Computed values

An In atom (bonded to 5 O; 3.93 Å from the defect) at an O vacancy with one H 4.3 Å away (charge -1; as H on metal; the missing O was bonded to 1 In and 2 Ga; the metals nearest to the vacant site are Ga at 1.6 Å, Ga at 1.7 Å, In at 1.8 Å, Ga at 2.7 Å and Ga at 4.2 Å) in indium gallium oxide (amorphous, 1 In per 1 Ga) was studied in DFT (r2SCAN) (remark: not checked against measurements; a learned potential made the glass; metals trap two of the electrons, and in HSE06 such forms are almost never as stable as charge +1; without the cell's charged background, about 0.2 eV higher per unit of positive charge; with the core hole its sign may differ), where its initial-state In 1s binding-energy shift (relative to its element's mean in the defect-free film) equals 0.02 eV and its initial-state In 1s binding-energy shift (relative to the same atom without the defect) equals 0.02 eV.
Within DFT (r2SCAN), an In atom (bonded to 4 O; to 5 O without the defect; 2.35 Å from the defect) at an O vacancy (charge 0; the missing O was bonded to 3 In and 1 Zn; nearest metals Zn at 1.6 Å, In at 2.1 Å, In at 2.3 Å, In at 2.8 Å and In at 2.9 Å) in amorphous In-Ga-Zn oxide (In:Ga:Zn = 5:1:6) (remark: not checked against measurements; a learned potential made the glass; with the core hole its sign may differ) is found to have an initial-state In 1s binding-energy shift (relative to its element's mean in the defect-free film) of 0.28 eV and an initial-state In 1s binding-energy shift (relative to the same atom without the defect) of 0.32 eV.